Calculated properties

At the r2SCAN+rVV10 level, Ca<sub>2</sub>Zn<sub>3</sub>Bi<sub>4</sub> (Cmce) shows an average Ca Bader charge of 1.40 e, an average Zn Bader charge of 0.14 e and an average Bi Bader charge of -0.80 e.
At the r2SCAN+rVV10 level, KC<sub>6</sub>OF<sub>5</sub>·2H<sub>2</sub>O (C2/c) shows an average K Bader charge of 0.90 e, an average H Bader charge of 0.62 e, an average C Bader charge of 0.63 e, an average O Bader charge of -1.26 e and an average F Bader charge of -0.67 e.
According to r2SCAN+rVV10, C<sub>12</sub>H<sub>15</sub>N<sub>2</sub>O<sub>4</sub>Re (P-1) has an average N Bader charge of -1.32 e, an average H Bader charge of 0.09 e, an average Re Bader charge of 2.89 e, an average C Bader charge of 0.19 e and an average O Bader charge of -0.95 e.
At the DFT-r2SCAN level, Sc6Cu2Ga (Immm) shows an average Sc Bader charge of 1.10 e, an average Cu Bader charge of -2.06 e and an average Ga Bader charge of -2.49 e.
At the r2SCAN+rVV10 level, RbInGa2I8 (P-3) shows an average Rb Bader charge of 0.89 e, an average In Bader charge of 0.66 e, an average Ga Bader charge of 1.04 e and an average I Bader charge of -0.45 e.
According to DFT-r2SCAN, YZr<sub>2</sub>Pb (Cmcm) has an average Y Bader charge of 1.59 e, an average Zr Bader charge of 0.27 e and an average Pb Bader charge of -2.08 e.
At the DFT-r2SCAN level, ZrTiGa (P4/nmm) shows an average Zr Bader charge of 1.30 e, an average Ti Bader charge of 0.64 e and an average Ga Bader charge of -1.94 e.
At the r2SCAN+U level, MgZnNiTi<sub>3</sub>O<sub>9</sub> (P3) shows an average Mg Bader charge of 1.77 e, an average Zn Bader charge of 1.40 e, an average Ni Bader charge of 1.36 e, an average Ti Bader charge of 2.35 e and an average O Bader charge of -1.29 e.
At the DFT-r2SCAN level, NpAl<sub>2</sub> (Fd-3m) shows an average Np Bader charge of 0.82 e and an average Al Bader charge of -0.41 e.
According to DFT-r2SCAN, WPd3 (Pmmn) has an average W Bader charge of 1.13 e and an average Pd Bader charge of -0.38 e.
At the r2SCAN+U level, Cs<sub>2</sub>NpBr<sub>5</sub>Cl (I4mm) shows an average Cs Bader charge of 0.88 e, an average Np Bader charge of 2.18 e, an average Br Bader charge of -0.65 e and an average Cl Bader charge of -0.68 e.
At the DFT-r2SCAN level, Ba<sub>3</sub>MgIn<sub>3</sub> (C2/m) shows an average Ba Bader charge of 1.13 e, an average Mg Bader charge of 1.04 e and an average In Bader charge of -1.48 e.